Calculated properties

[harmonic transition-state theory on RPBE//rev-vdW-DF2] reaction H2* → 2 H* on Al/Co-terminated CoAl(110) precovered with 7.7 Cl per nm², lateral cell area: 0.91 nm² (remark: the program warned about an electronic state): log10 of the reverse rate coefficient in s⁻¹ per surface site at 300 °C, for unit coverages of the reacting species = -4.4, log10(sr) at 300 °C, with sr the reactive sticking coefficient without blocking by the layer = -14.2